Calculated properties

- ZrGeTe4 in Cmc21, temperature: 600, bands: hse06, carriers: electrons, doping: 19: strained cells' stresses (r2SCAN+rVV10) longitudinal elastic modulus (AMSET input) 55 GPa
- AgNb3O8 in Ibam: r²SCAN κL along a at 300 K (BTE, r2SCAN) 2.37 W/(m K), b-axis κl at T = 300 K obtained by solving the BTE with the r²SCAN functional 2.14 W/(m K), c-axis lattice thermal conductivity at 300 K from the Boltzmann transport equation with r2SCAN 1.90 W/(m K), cutoff MFP giving half of the total lattice thermal conductivity at 300 K by the BTE with the r2SCAN meta-GGA 1.8 nm, isotopically pure average lattice thermal conductivity at 300 K (r2SCAN, BTE) 2.14 W/(m K), 4-phonon to total scattering rate ratio for heat-carrying modes (phonon BTE, r2SCAN, 300 K) 11.3 %
- imiterite Ag2HgS2: r2SCAN's bands fitted to HSE06's (with spin-orbit coupling) band gap used in the calculation (HSE06 with spin-orbit coupling) 1.44 eV
- ZnAl10O16 in R3m: r²SCAN low-frequency dielectric constant 8.5
- L21 Ru2FeSi(110): GGA-PBEsol specific surface energy 2.52 J m⁻²
- Sc3CrC3(010) in Cmcm, ISPIN = 1: GGA-PBEsol specific surface energy 1.42 J m⁻²
- hcp Dy: r2SCAN, with independent particles k (film, λ = 365 nm) 2.88, n_film(365 nm) 1.57
- ordered ZnSe0.2S0.8 in I-4m2, temperature: 300: GGA-PBEsol κL in the highest-conductivity direction (BTE, PBEsol, 300 K) 19.70 W/(m K), κl,avg (300 K, isotopically pure, BTE, PBEsol) 19.21 W/(m K), relative contribution of four-phonon processes to the scattering of heat-carrying modes at 300 K, from the Boltzmann transport equation with the PBEsol functional 17.4 %, MFP above which phonons contribute half of κL at 300 K from the Boltzmann transport equation with PBEsol 247.6 nm, a-axis lattice thermal conductivity at 300 K (BTE, PBEsol) 19.70 W/(m K), PBEsol phonon thermal conductivity in the b direction at 300 K from Boltzmann transport theory 19.70 W/(m K)
- CdSn2As2 in R-3m: r2SCAN+rVV10 ρ 6.85 g/cm3, E_coh 2.98 eV per atom, DOS at EF 0.26 per eV per atom
- ilmenite-type LiAsO3: HSE06 low-frequency dielectric constant 10.1
- AgHgCdAlS4 in I-4, carriers: electrons: PBEsol, with HSE06's band energies acoustic phonon contribution to electron resistivity (to the nearest 5%) 5 %, m*_DOS (electrons, HSE06 bands) 0.20 mₑ
- h-BN in P63/mmc: r2SCAN+rVV10 largest principal value of the r2SCAN BTE lattice thermal conductivity tensor at 300 K 295.76 W/(m K)
- GdNbO4 in C2/c: Boltzmann equation in r2SCAN (remark: without scattering by spins) lattice thermal conductivity anisotropy ratio κ_max/κ_min at 300 K (BTE, r2SCAN) 1.35, lattice thermal conductivity along the least conductive direction at 300 K (BTE, r2SCAN) 3.88 W/(m K), BTE-calculated mean phonon thermal conductivity κph at 300 K using the r²SCAN functional 4.67 W/(m K), r²SCAN κl,avg at T = 300 K and grain size d = 20 nm 2.55 W/(m K)
- Tl6WO12 in R-3: r²SCAN average volume per atom 13.7 Å³/atom
- MnSbSe2Cl in C2/m: Boltzmann equation in r2SCAN (remark: without scattering by spins) lattice thermal conductivity anisotropy ratio κ_max/κ_min at 300 K (BTE, r2SCAN) 3.42, lattice thermal conductivity along the least conductive direction at 300 K (BTE, r2SCAN) 0.64 W/(m K), r2SCAN direction-averaged lattice thermal conductivity κL at 300 K 1.27 W/(m K)
- InAsS4 in P2/m: r2SCAN+rVV10 ρ 4.14 g/cm3, energy above the convex hull of competing phases 208 meV per atom, E_coh 3.19 eV per atom
- MnNi5 in C2/m: r²SCAN shear modulus G 94 GPa, Young modulus 242 GPa
- tetragonal ZrO2(103): r2SCAN+rVV10 specific surface energy 1.55 J m⁻² [observed: ZrO2 (tetragonal, P42/nmc): mean surface energy 0.9 J/m² (nanostructure, surface enthalpy, nanocrystalline samples, area from XRD crystallite size, oxide melt solution calorimetry)]
- Mn3Al4 in I4/mmm: revTPSS (remark: the magnetic order is undecided) net magnetic moment μ 0.07 μB/atom
- HgGaSbTe in R3m: r²SCAN cutoff MFP giving half of the total lattice thermal conductivity at 300 K by the BTE with the r2SCAN meta-GGA 15.5 nm, 4-phonon to total scattering rate ratio for heat-carrying modes (phonon BTE, r2SCAN, 300 K) 28.6 %
- ordered Mg0.5Zn0.5Se in Pmn21, temperature: 300: HSE06 HSE06 lattice thermal conductivity κ_lat in the c direction at 300 K from the phonon Boltzmann equation 12.56 W/(m K)
- ordered In0.875Al0.125P in F-43m: Boltzmann equation in r2SCAN+rVV10 lattice thermal conductivity anisotropy ratio κ_max/κ_min at 300 K (BTE, r2SCAN) 1.00, lattice thermal conductivity along the least conductive direction at 300 K (BTE, r2SCAN) 35.34 W/(m K), mean phonon Γ/ω at 300 K (r2SCAN BTE) 0.40 %, BTE-calculated mean phonon thermal conductivity κph at 300 K using the r²SCAN functional 35.34 W/(m K), mean phonon thermal conductivity κph at 300 K and 20 nm grain size calculated using r2SCAN with van der Waals corrections 3.23 W/(m K)
- Ge2SiSb3 in C2/m: HSE06 calculated band-gap energy 0.57 eV
- LaRhF6(01-12) in R-3: r²SCAN IP 6.36 eV